First-principles data

| Crystal | Case | Theory | Remark | Result |
|---|---|---|---|---|
| hydrogen interstitial defect in amorphous In-Ga-Zn oxide of metal composition In:Ga:Zn = 2:1:2 | Fermi level at the conduction band minimum, against ½H2 | DFT (r2SCAN) | a learned potential made the glass; not checked against measurements | std. dev. over samples of E_f at the most stable site, charge +1 0.14 eV; sample-to-sample spread (1σ) in the formation energy at the most stable site for charge -1, taking only the hydride form for charge -1 0.14 eV |
| interstitial H in amorphous In-Ga-Zn oxide (In:Ga:Zn = 3:1:1) | Fermi level at the conduction band minimum, against ½H2 | DD-PBE0 | a learned potential made the glass; not checked against measurements | std. dev. over samples of E_f at the most stable site, charge +1 0.13 eV; sample-to-sample spread (1σ) in the formation energy at the most stable site for charge -1, taking only the hydride form for charge -1 0.14 eV |
| V_O in a-InGaZnO₄ | Fermi level at the conduction band minimum, against ½O2 | DD-PBE0 | a learned potential made the glass; not checked against measurements | std. dev. over samples of E_f at the most stable site, charge +2 0.19 eV; std. dev. over samples of E_f at the most stable site, charge 0 0.24 eV |
| oxygen vacancy in amorphous In–Zn–O (In:Zn = 1:3) | Fermi level at the conduction band minimum, against ½O2 | DFT (r2SCAN) | a learned potential made the glass; not checked against measurements | std. dev. over samples of E_f at the most stable site, charge +2 0.34 eV; std. dev. over samples of E_f at the most stable site, charge 0 0.32 eV |